Simulation summary

fluorinated α-Al2O3(0001), θ(F) = 10.2 nm⁻², reaction Al* + F* + SiI4(g) → AlI* + SiFI3(g) at a top Al atom (originally bonded to 3 F and 3 O), rebuilt surface geometry, in-plane cell area 1.37 nm² by ωB97M-V//r2SCAN+rVV10 (remark: not checked against measurements; the starting site has a lower form; the surface has many rebuilt forms, and lower ones may exist) -> ΔE_uptake of the ligand -0.38 eV